Computed values

Ga2AlP2As in Imm2
functional: DFT (r2SCAN)
remark: without LO-TO splitting
ω_max(Γ): 434 cm-1